DFT results

Within r2SCAN+U, Cr(SO4)F (space group P-1) (at 600 K) is found to have a lattice thermal conductivity of 2.7 W/(m K), an isotopically pure lattice thermal conductivity of 2.7 W/(m K), a lattice thermal conductivity in 100 nm grains of 2.4 W/(m K), a lattice thermal diffusivity of 0.90 mm²/s, an isochoric heat capacity of 3.05 MJ/(m³ K) and a heat capacity weighted anharmonic linewidth percent of frequency of 4.3.